Simulation summary

Q: What does HSE06 give for a neutral Pd vacancy (4-fold site) in La2Pd3AgGe4 (P-4m2) (30-atom cell)?
A: The density of states within about 0.4 eV of the Fermi energy is 0.379 states/eV per atom.

Task: estimate the r2SCAN result for monoclinic ZnBeS₂ (Cm, #8).
Answer: V/N 17.0 Å^3/atom

Q: What does rev-vdW-DF2 give for a 2D sheet of orthorhombic SnPb₅Se₆ (Amm2, #38) (2 layers) (remark: doubtful)?
A: The ionization potential (IP) is 4.38 eV.

Q: What does r2SCAN give for the (110) tetragonal RuNb₅ surface (P4/mmm, #123) (9.1 Å film)?
A: The surface energy is 2.42 J/m^2.